DFT results

| Crystal | System | Theory | Remark | Quadrupole coupling C_Q of ¹⁷O [MHz] |
|---|---|---|---|---|
| InGaZnO$_{4}$ quenched into the amorphous state at 270 K ps⁻¹ | O atom (bonded to 1 In and 2 Ga; 3.41 Å from the defect) at interstitial H (charge +1; as a hydroxyl; nearest metals Ga at 2.4 Å, Zn at 2.6 Å, Ga at 2.6 Å, In at 2.7 Å and In at 2.7 Å) | LAK on r2SCAN geometries | such values missed their lab check; a learned potential made the glass | 5.51 |